Simulation summary

Compound, Symmetry, Case, Method, Hole eff. mass (directional harmonic avg.) [m_0], E_strained − E_unstrained [meV atom⁻¹], Mean in-plane stress (negative in compression) [GPa]
W2Se3S, "Cm, monoclinic", "+3% equibiaxial strain in (100), other strain components zero", GFN1-xTB (tight binding), 0.618, 20.98, 5.800